We ran DFT-r2SCAN on Ba2CuF7 (C2/c) and found that its E_form is -3.1 eV/atom. When ZnCoSnF6 (P312) is calculated with r2SCAN+U shifted to the HSE06 gap, the energy at which direct absorption first reaches 1 per micrometre is 5.12 eV, the calculated energy difference ΔE (absorption onset minus band gap) is 0.58 eV, the energy at which direct absorption first reaches 10 per micrometre is 5.32 eV, the optical absorption coefficient for vertical transitions at a wavelength of 589 nm is 0.00 per μm and the η_max of an ideal 0.5 μm thick solar cell (direct transitions only) is 0.0 %. We ran DFT-r2SCAN on Zr2RhPt (Amm2) (remark: metallic, and in good metals electrons carry most of the heat) and found that its Pugh's ratio B/G is 3.99, its speed of sound (longitudinal) is 4.63 km/s, its shear wave velocity is 2.01 km/s, its Debye sound velocity vD is 2.27 km/s, its ΘD is 255 K and its minimum phonon thermal conductivity is 0.68 W/m-K. When Mo3Al2Ge4 (C2) is calculated with DFT-r2SCAN, the mean atoms-in-molecules (AIM) charge on Mo is -0.24 e, the mean atoms-in-molecules (AIM) charge on Al is 1.54 e and the mean atoms-in-molecules (AIM) charge on Ge is -0.59 e. When K5CoO2Se (P4/mmm) is calculated with DFT-HSE06, the calculated bandgap energy is 2.3 eV. When ZrPtAuIn (F-43m) is calculated with DFT-r2SCAN, the D(EF) with spin-orbit interaction is 0.46 per eV per atom. When Y2Ni3IrGa4 (P-4m2) is calculated with DFT-r2SCAN, the principal EFG component Vzz at the Y site is 1.47 ×10²¹ V/m² and the ηQ(Y) is 0.87. We ran r2SCAN shifted to the HSE06 gap on NaZnSc(SO4)3 (R3c) and found that its refractive index n (λ → ∞) is 1.59, its high-frequency dielectric constant is 2.53, its 589 nm refractive index is 1.60, its birefringence in the long-wavelength limit is 0.009, its birefringence at 589 nm is 0.009 and its reciprocal dispersive power is 64.